Simulation summary

* Na₃RbCs₂As₂ (R-3m, No. 166): r²SCAN+SOC (remark: doubtful: the cell and its end members may not have kept one structure) ΔE_mix vs. R-3m Cs₃Na₃As₂ and R-3m Rb₃Na₃As₂ 16.93 meV/atom